formula & symmetry & case & theory & remark & result \\
\hline
NiTiF6 & No. 148 & at 300 K & r2SCAN+U & - & lattice thermal conductivity within one 100 nm grain (a) 4.5 W/(m K); lattice thermal conductivity within one 100 nm grain (b) 4.5 W/(m K); lattice thermal conductivity within one 100 nm grain (c) 6.2 W/(m K) \\
Gd3RuO7 & Cmc21 & - & r2SCAN meta-GGA & - & vibrational free energy (50 K) 59 meV/atom; vibrational free energy (100 K) 57 meV/atom; vibrational free energy (200 K) 45 meV/atom; vibrational free energy (298 K) 26 meV/atom; vibrational free energy (600 K) -71 meV/atom; vibrational free energy (1000 K) -255 meV/atom \\
ordered Sr0.2Ca0.8O & No. 12 & - & r2SCAN meta-GGA & - & rms displacement at 298 K (O, a) 0.079 Å; rms displacement at 298 K (O, b) 0.079 Å; rms displacement at 298 K (O, c) 0.080 Å \\
LaZnSbS & No. 166 & - & r2SCAN+rVV10 & without LO-TO splitting & top optical phonon 273 cm-1 \\
La4N2Te2S & C2/m & at 600 K & r2SCAN+rVV10 & - & frequency below which heat is carried (50%) 55 cm-1; frequency below which heat is carried (90%) 334 cm-1 \\
Ba2Ta6O15(SeO3)2 & C2/m & at 300 K & r2SCAN meta-GGA & - & frequency below which heat is carried in 100 nm grains (50%) 60 cm-1; frequency below which heat is carried in 100 nm grains (90%) 307 cm-1 \\
K3TaSe4 & No. 62 & - & r2SCAN and r2SCAN+rVV10 & - & electronic permittivity 3.99; ionic permittivity 4.00; refractive index 2.00; birefringence 0.044; reflectance below the gap 0.111; electronic polarisability 30.4 Å³ per formula unit \\
LaPd2Ge2 & No. 139 & - & r2SCAN meta-GGA & - & plasma energy 5.2 eV; root mean square Fermi speed 0.62 ×10⁶ m/s; coupling weighted logarithmic mean phonon energy 9.0 meV; coupling weighted root mean square phonon energy 12 meV; lambda times mean square phonon energy 110 meV²; phonon energy below which half of lambda lies 8.5 meV \\
ZnP3O9 & Cc & - & r2SCAN meta-GGA & - & mean phonon frequency (Zn) 160 cm-1; mean phonon frequency (P) 572 cm-1; mean phonon frequency (O) 501 cm-1 \\
YZn3 & No. 62 & - & r2SCAN meta-GGA & - & phonon-limited resistivity at 300 K 36.0 μΩ cm \\
ordered Ga0.25Al1.75O3 & No. 148 & - & r2SCAN meta-GGA & - & percent change of axes for 1 percent of volume (a) 0.32; percent change of axes for 1 percent of volume (c) 0.36 \\
PdSeO4 (palladium selenate) & No. 15 & at 300 K & r2SCAN meta-GGA & - & median free path (heat carriers) 25 nm; median speed (heat carriers) 2.5 km/s; median lifetime (heat carriers) 9.5 ps \\
SrAg2V4O12 & No. 125 & - & r2SCAN meta-GGA & without LO-TO splitting & top optical phonon 944 cm-1 \\
Sr6CaHf(BO3)6 & No. 148 & - & r2SCAN meta-GGA & - & highest mode slope 2.3 cm-1/GPa; highest mode Gruneisen parameter 0.11; bulk modulus 68 GPa \\
ordered K2.5Na0.5CeS3O12 & No. 12 & - & r2SCAN+U & without LO-TO splitting & top optical phonon 1232 cm-1 \\
CaB3O4(OH)3 & No. 14 & - & r2SCAN meta-GGA & - & electronic permittivity 2.62; ionic permittivity 3.45; refractive index 1.62; birefringence 0.052; reflectance below the gap 0.056; electronic polarisability 10.1 Å³ per formula unit \\